harmonic transition-state theory on rev-vdW-DF2 run on SiH2F* ⟶ SiHF* + H* at the Si-terminated (011) facet of IrSi (lattice constants b < a < c) (remark: this method missed its lab check on barriers; no saddle, as the path falls straight to the products) finished: log₁₀ of the forward rate constant kf (s⁻¹) at 200 °C = 8.6, log₁₀ of the forward rate constant kf (s⁻¹) at 300 °C = 9.3, log₁₀ of the forward rate constant kf (s⁻¹) at 400 °C = 9.7, log10 of the reverse rate constant in s⁻¹ at 300 °C, per site at unit coverages = 6.4
HSE06 at r²SCAN's lattice run on beta-Si3N4 (P6_3/m), C atom occupying a N lattice site, 0 charge state, C_3h configuration finished: average C–Si bond length over 3 bonds to the defect C = 1.811 Å
r²SCAN+rVV10 run on Hf/1H-MoS2 monolayer with one upper-face S monovacancy (one Hf atom, no substrate) (remark: this method missed its lab check) finished: binding strength at the deepest site, measured from the isolated atom (positive if bound) = 6.86 eV, transition-state energy for penetration relative to the free atom = -1.78 eV, most favorable site energy measured from bulk hafnium = -0.18 eV, energy of the penetration transition state referenced to bulk Hf = 4.90 eV, ΔE_min (ref. adatom on pristine sheet) = -4.07 eV, transition-state energy of through-layer migration, adatom on the pristine layer as reference = 1.01 eV
r²SCAN+rVV10 run on Li/Si co-substituted wurtzite AlN with cation-site fractions of 2.08% Li and 4.17% Si, zero external stress, random alloy modelled by one Al45Si2LiN48 SQS finished: N effective coordination number = 3.9, mean bond length around N = 1.881 Å
r2SCAN run on tetragonal (P42/nmc) ZrO2 co-doped with 12.5 at.% Gd and 12.5 at.% Ta (cation basis), zero external stress, random alloy modelled by one Zr24Gd4Ta4O64 SQS (remark: not checked against measurements) finished: min(apc, bpc, cpc) = 5.132 Å, intermediate pseudocubic lattice parameter = 5.146 Å, longest pseudocubic lattice parameter = 5.230 Å
r2SCAN run on Si (Fd-3m), interstitial Co atom at an intrinsic stacking fault (ISF) on (111), net charge +1 e finished: Bader charge on Co at the most stable fault site = -0.16 e, nearest-neighbor distance of Co at the most stable fault site = 2.191 Å, Bader charge on Co in the bulk-like region far from the fault = 0.27 e, Co nearest-neighbour distance far from the fault plane = 2.414 Å
PBEsol run on Σ3 (110) twist grain boundary in CsCl-type NiAl (remark: not checked against measurements) finished: separation work = 3.11 J/m2
rev-vdW-DF2 run on bare Cu2O(111), ordered monolayer of the alcohol C18H38O (R-OH → RO* + H*, R = octadecyl, H* on a surface anion), 4.84 molecules per nm², 3 per cell (remark: a non-stoichiometric surface may be more stable; not every molecule is bonded to the surface; protons moved, so the layer isn't quite the equation's product; includes a rearrangement of the surface) finished: number of gauche defects in the chains = 0 per cell, mean molecule–substrate bond count = 0.67 per molecule, average O(molecule)–Cu(surface) bond distance = 1.93 Å
PBEsol run on Mo (Im-3m), Mo-site Mn impurity at the mixed dislocation (b = 1/2⟨111⟩, character angle 71°), b = 1/2⟨111⟩, line direction ⟨111⟩, slip plane (110), defect spacing of 8.1 Å along the line finished: shortest interatomic distance to Mn at the core = 2.35 Å, Loewdin partial charge of the manganese atom at the dislocation core = 0.29 e, separation between the most favourable binding site and the centre of the dislocation core = 1.3 Å, excess Voronoi volume of the lowest-energy site, evaluated in the undecorated dislocation core = -3.4 %
rev-vdW-DF2 run on Al-terminated Al3Ta(110) slab with Zn substituted at one Al site 1.1 Å below the surface (remark: this method missed its lab check on pure metals) finished: reaction energy ΔE for host + Zn(s) → Zn-substituted host + Al(s) = 0.45 eV, energy of segregation from the corresponding site 4.0 Å deep to this site (negative if favorable) = 0.14 eV
ωB97M-V//ωB97X-D3(BJ) run on reaction intermediate along the gas-phase insertion pathway from ZrF4 and SiCl2 to Zr(SiCl2F)F3, singlet, both breaking and forming bonds present (remark: not checked against measurements) finished: enthalpy relative to the separated reactants at 298 K = -97.6 kJ/mol
HSE06 run on ZrO2 (P4_2/nmc), Ru atom occupying a Zr lattice site (remark: less sure for a partly filled d or f shell; the host's gap may be too narrow) finished: (-1/-4) defect level above the top of the valence band = 4.22 eV, (-1/-4) defect level below the bottom of the conduction band = 1.51 eV